Computed values

- the reaction AlH(acac)* → Al(acac)* + H* on Al/Cu-terminated η2-CuAl(001) (axes b < c < a), acac: acetylacetonate: r2SCAN+rVV10//rev-vdW-DF2 (remark: this method puts whole depositions too far uphill) energy change of the surface reaction, each species adsorbed on its own 0.76 eV
- Ni3Si [Pm-3m], Rh migration by the interstitial mechanism: r2SCAN QTAIM (Bader) net atomic charge of Rh at the saddle point -1.09 e, magnetic moment of Rh at the transition state 0 Bohr magnetons, defect relaxation volume in the saddle-point configuration 26.3 Å3, shortest Rh–Ni separation in the transition-state geometry 2.19 Å, shortest Rh–Si separation in the transition-state geometry 2.22 Å
- InN [P6₃mc, No. 186], wurtzite structure, in tension along [10-10], other stresses relaxed: r2SCAN shortest interatomic distance d(In–N) at the highest stress for pairs that were neighbours before straining 2.19 Å, length of the longest original In–N bond at the stress maximum 2.31 Å
- α-cristobalite SiO2(101) with 4.9 single silanols per nm², band of the Si-O stretch of OH bonded to Si (mixed with the bend of OH bonded to Si; motion of the slab's own bonds; the lower in wavenumber of 2 such; 3 modes per cell) at the reacting site after the step O-MoOCl3* + H → O-MoOCl2* + HCl (earlier: MoOCl4 binds at O-H and loses Cl as HCl), 1.6 nm² cell: r2SCAN+rVV10 (remark: such values missed their lab check in r2SCAN+rVV10; the product may have lower forms) ω_harm (intensity-weighted mean) 897 cm^-1, harmonic wavenumber with deuterium substituted for hydrogen 850 cm^-1